Computed values

r²SCAN+rVV10 gives the neutral V_S defect (site 1 of 3) in TiPtS3Se (Cm) (supercell size: 36 atoms, reference: pure elements) a formation enthalpy of 1.6 eV. r²SCAN predicts that a neutral Te vacancy (site 5 of 6) in SnGe6STe6 (Cm) (42-atom cell) has a cell spin magnetic moment of 0.000 Bohr magnetons and a highest spin moment of any atom of 0.000 Bohr magnetons. vdW-DF2 gives CuS2C2O6F6 (P-1) a theoretical bandgap of 0.3 eV. r²SCAN predicts that the SmCoSb2(100) surface (P4/nmm) (d_slab = 4.3 Å) (remark: doubtful) has a workfunction of 4.0 eV. GGA-PBEsol predicts that the ZrRuCoGa(110) surface (F-43m) (d_slab = 10.8 Å) has a workfunction of 4.3 eV. r²SCAN gives the Mn_Na defect in Na4TcO5 (I4) (substitution level 1/12) (remark: doubtful: the cells may be in different spin or electronic states, so their differences needn't come from the stated change) a near-Fermi-level density of states (DOS, window half-width ≈ 0.4 eV) of 0.172 states/eV per atom. r²SCAN predicts that the (11-20) surface of Cs5CuBi2 (R-3m) (9.7 Å film) has an electron affinity (EA) of 1.9 eV. HISS predicts that the (010) surface of Y2NiGe (P21/m) (4.1 Å film) has a theoretical bandgap of 0.4 eV.